According to transition-state theory on optB88-vdW//r2SCAN+rVV10, the reaction O-H* + HfCp2Me2 → O-Hf(C5H5)2Me* + CH4 (HfCp2Me2 = bis(cyclopentadienyl)dimethylhafnium) on amorphous Al2O3 with 7.2 OH per nm² (1.11 nm² cell, gas at 10 Pa) (remark: r2SCAN+rVV10 missed its lab check on sticking probabilities; includes a surface proton's move; one patch of a glass that a learned potential made; the slab has a lower form) has a lg(r_net / s⁻¹) per site, competing pathways excluded, T = 150 °C of 4.1, a lg(r_net / s⁻¹) per site, competing pathways excluded, T = 250 °C of 4.1, a lg(r_net / s⁻¹) per site, competing pathways excluded, T = 350 °C of 3.7 and a lg(r_net / s⁻¹) per site, competing pathways excluded, T = 450 °C of 3.1.

At the transition-state theory on r2SCAN+rVV10 level, the reaction Ru(tmm)(CO)3 → Ru(tmm)(CO)2* + CO (Ru(tmm)(CO)3 = tricarbonyl(trimethylenemethane)ruthenium) at a full inhibitor layer of trichloro(propyl)silane (bound by Si(nPr)Cl3 + H* → SiC3H7Cl2* + HCl; 2.6 per nm²) on amorphous Si3N4 with 4.3 NH2 and 4.3 NH per nm² (1.16 nm² cell, gas at 10 Pa) (remark: not checked against measurements; a higher saddle may lie on the way; from a constrained structure, not a true saddle; its edge-sharing tetrahedra may be unusually reactive; one patch of a glass that a learned potential made; the slab has a lower form; with estimated vibrations) shows a lg(r_net / s⁻¹) per site, competing pathways excluded, T = 150 °C of -23.8, a lg(r_net / s⁻¹) per site, competing pathways excluded, T = 250 °C of -19.3 and a lg(r_net / s⁻¹) per site, competing pathways excluded, T = 350 °C of -16.2.